Computed values

Crystal  Symmetry  Case  Method  Remark  Result  expt.
YScZnIn  P-43m  -  HSE06  -  theoretical band-gap energy 0.00 eV  -
rhombohedral AuMg5Ga4  R-3m  -  PET-MAD-S 1.6 (machine-learned potential)  without LO-TO splitting  ω_max(Γ) 274 cm⁻¹  -
open-framework elemental silicon (Si24)  -  +2.25% shear strain between [010] and [100]  HSE06  -  theoretical band-gap energy 1.05 eV  unstrained Si (orthorhombic o-Si24 (CAS zeolite type), Cmcm): band gap = 1.3 eV (quasidirect, approximate)
orthorhombic Ta3O8  Pmma  -  r2SCAN+SOC  -  average DOS within approximately ±0.4 eV of the Fermi level 0.411 states/eV per atom  -
rhombohedral NaBe2Zn2P3  R3m  R3m order with 50% unlike pairs  PET-OMat-S+D3(BJ) (machine-learned potential)  -  average volume per atom 15.9 A^3/atom  -
MgCd6ZnS8  P-42m  -  GLLB-SC  -  electron band mass 0.20 m_e  -
La2MoWN6  R3  on the lattice of Lu2MoWN6  r2SCAN  -  threshold energy for strong absorption (10 per micrometer) 1.870 eV; reflectivity R(λ = 589 nm) 43.98 %; refractive index at 589 nm 4.601; absorption index k at 589 nm 1.217; refractive index at 193 nm 2.134; absorption index k at 193 nm 1.348  -
hexagonal CsBrF2  P6_3/mmc  -  HSE06  -  crystal density 3.233 g cm⁻³; mean nearest-neighbor separation 2.232 Å; length of lattice vector a 4.906 Å; c-axis length 12.36 Å; average distance from the Br site to its 2 nearest neighbors 1.959 Å  -
Cu5Pt3  P4/mmm  -  SevenNet-l3i5 (machine-learned potential)  -  G_VRH 57.13 GPa; E_VRH 154.3 GPa; elastic modulus C11 271.1 GPa; elastic modulus C12 102.7 GPa; elastic modulus C13 152.4 GPa; elastic modulus C33 195.6 GPa  -
ZnHgSe2  P-4m2  -  PBEsol+D3(BJ)  without LO-TO splitting  ω_max(Γ) 248 cm⁻¹  -
C2H6N10S2  P-1  at 3 GPa  r2SCAN+D3(BJ)  -  theoretical band-gap energy 2.23 eV  -
rhombohedral ScHf2Fe9  R-3m  -4.5% uniaxial strain along [0001], other dimensions held  PBEsol  -  mean nearest-neighbor separation 2.421 Å; shortest center-to-vertex distance in the Hf coordination polyhedron 2.719 Å; first-shell Hf bond distance (max.) 3.146 Å  -